Simulation summary

At the r2SCAN+U level, TlCrMo2O8 (space group No. 62) shows a mean phonon frequency (Tl) of 43 cm-1, a mean phonon frequency (Cr) of 306 cm-1, a mean phonon frequency (Mo) of 298 cm-1 and a mean phonon frequency (O) of 436 cm-1.
At the r2SCAN+rVV10 level, MnPtS4 (space group No. 12) shows a mean phonon frequency (Mn) of 224 cm-1, a mean phonon frequency (Pt) of 145 cm-1 and a mean phonon frequency (S) of 276 cm-1.
At the r2SCAN meta-GGA level, GdLu7O12 (space group No. 24) shows a mean phonon frequency (Gd) of 152 cm-1, a mean phonon frequency (Lu) of 142 cm-1 and a mean phonon frequency (O) of 420 cm-1.
According to r2SCAN meta-GGA, Mg3ZnO4 (space group No. 166) has a mean phonon frequency (Mg) of 347 cm-1, a mean phonon frequency (Zn) of 179 cm-1 and a mean phonon frequency (O) of 431 cm-1.
According to r2SCAN+rVV10, NaLaSe2 (space group No. 166) has a mean phonon frequency (Na) of 135 cm-1, a mean phonon frequency (La) of 111 cm-1 and a mean phonon frequency (Se) of 123 cm-1.
At the r2SCAN meta-GGA level, Sr2TiO(PO4)2 (space group No. 9) shows a mean phonon frequency (Sr) of 126 cm-1, a mean phonon frequency (Ti) of 316 cm-1, a mean phonon frequency (P) of 639 cm-1 and a mean phonon frequency (O) of 493 cm-1.
At the r2SCAN meta-GGA level, MnGa2SeS3 (space group No. 1) shows a mean phonon frequency (Mn) of 162 cm-1, a mean phonon frequency (Ga) of 180 cm-1, a mean phonon frequency (Se) of 153 cm-1 and a mean phonon frequency (S) of 256 cm-1.
At the r2SCAN+rVV10 level, W3MoSe4S4 (space group No. 156) shows a mean phonon frequency (W) of 171 cm-1, a mean phonon frequency (Mo) of 243 cm-1, a mean phonon frequency (Se) of 201 cm-1 and a mean phonon frequency (S) of 329 cm-1.